Calculated properties

crystal  symmetry  case  method  result
trigonal LaBiIn₂O₆  P3̄m1  -  PBE+D3  hole eff. mass (directional harmonic avg.) 2.012 m_e
ScYAl2O6  P-3m1  +1.6% biaxial strain in the (11-20) plane, other dimensions held  DFT (LDA)  hole eff. mass (directional harmonic avg.) 1.164 m_e
orthorhombic ordered Hf₀.₅Zr₀.₅GeO₄  Cmm2  -  DFT-PBEsol  hole eff. mass (directional harmonic avg.) 1.918 m_e
Li4SrSe2I2  P4/mmm  +2% uniaxial strain along [110], other dimensions held  DFT-PBE  hole eff. mass (directional harmonic avg.) 0.703 m_e
tetragonal ordered TlCl₀.₅I₀.₅  P4/mmm  -  DFT-r2SCAN  hole eff. mass (directional harmonic avg.) 0.346 m_e; shear modulus (VRH average) 6.29 GPa; Hill-averaged Young's modulus 16.89 GPa; elastic constant C11 26.84 GPa; elastic constant C12 20.83 GPa
tetragonal CdAlGaS₄  I4̄  -  DFT-PBEsol  hole eff. mass (directional harmonic avg.) 0.496 m_e
rhombohedral ordered AlP₀.₂As₀.₄Sb₀.₄  R3m  -  DFT-PBEsol  hole eff. mass (directional harmonic avg.) 0.229 m_e
příbramite (copper antimony diselenide)  -  (001) plane strained biaxially by +3%, remaining dimensions unchanged  DFT-PBE  hole eff. mass (directional harmonic avg.) 1.842 m_e; E(ε) − E(0) 11.19 meV atom⁻¹; average in-plane stress (σ_xx + σ_yy)/2 (tensile > 0) 2.412 GPa